Compound  Symmetry  Theory  Remark  Result
CrReO6  P4mm  PET-OMAD-S (machine-learned potential)  -  G_Hill 72.58 GPa; Young's modulus (Voigt–Reuss–Hill average) 180.2 GPa; c11 336.0 GPa; c12 157.4 GPa; c13 81.63 GPa; c33 78.10 GPa
Cd4SSe2Te  P3m1  PET-OMat-S (machine-learned potential)  -  G_Hill 15.78 GPa; Young's modulus (Voigt–Reuss–Hill average) 42.19 GPa; c11 64.90 GPa; c12 35.10 GPa; c13 28.39 GPa; c33 75.13 GPa
CeCo2GeSi  I4mm, No. 107  MACE-MPA-0 (machine-learned potential)  -  G_Hill 65.68 GPa; Young's modulus (Voigt–Reuss–Hill average) 166.6 GPa; c11 194.4 GPa; c12 70.44 GPa; c13 91.01 GPa; c33 183.4 GPa
SnWO5  Cc  PET-OMat-S (machine-learned potential)  -  G_Hill 56.93 GPa; Young's modulus (Voigt–Reuss–Hill average) 138.9 GPa; Poisson's ratio from the Hill-averaged bulk and shear moduli 0.220; aggregate compressional wave velocity VP 4.701 km s⁻¹; transverse sound velocity vt of the polycrystalline aggregate 2.816 km s⁻¹; elastic Debye temperature θD 398.2 K
MnCo3  C2/m, No. 12  MEAM (force field)  -  G_Hill 72.20 GPa; Young's modulus (Voigt–Reuss–Hill average) 191.9 GPa; Poisson's ratio from the Hill-averaged bulk and shear moduli 0.329; aggregate compressional wave velocity VP 5.748 km s⁻¹; transverse sound velocity vt of the polycrystalline aggregate 2.900 km s⁻¹; elastic Debye temperature θD 432.6 K
Sc2GaN3  P-3m1, No. 164  SevenNet-l3i5 (machine-learned potential)  -  G_Hill 78.93 GPa; Young's modulus (Voigt–Reuss–Hill average) 208.1 GPa; c11 345.2 GPa; c12 136.2 GPa; c13 95.30 GPa; c33 372.2 GPa
Ga2PSb  P-4m2, No. 115  DFT (PBE)  doubtful  G_Hill 31.88 GPa; Young's modulus (Voigt–Reuss–Hill average) 80.17 GPa; c11 97.02 GPa; c12 31.77 GPa; c13 37.02 GPa; c33 89.94 GPa
NiMnSSe  R3m  PET-OMat-S (machine-learned potential)  -  G_Hill 38.32 GPa; Young's modulus (Voigt–Reuss–Hill average) 99.08 GPa; c11 129.2 GPa; c12 40.90 GPa; c13 60.26 GPa; c33 141.0 GPa